Simulation summary

According to HSE06 (partly with r²SCAN force constants) + T-matrix and Boltzmann transport, the Mg_Be defect in wurtzite BeO (P63mc, No. 186) (neutral charge state, isotropic average) (remark: the same calculation in r2SCAN missed its lab check) has a n_defect for a 10% reduction in κL at 300 K of 1e+19 cm⁻³ and a n_defect for a 50% reduction in κL at 300 K of 1.3e+20 cm⁻³.
According to LAK on r²SCAN geometries, an O atom (bonded to 2 Ga and 1 Zn; 2.87 Å from the defect) at an O vacancy (charge +2; the missing O was bonded to 1 In and 2 Zn; nearest metals In at 2.3 Å, Zn at 2.5 Å, Zn at 2.8 Å, Ga at 3.2 Å and Ga at 3.4 Å) in low-density a-InGaZnO4 (ρ = 4.75 g/cm³) (remark: such values missed their lab check; a learned potential made the glass) has a ¹⁷O QCC (C_Q) of 4.44 MHz.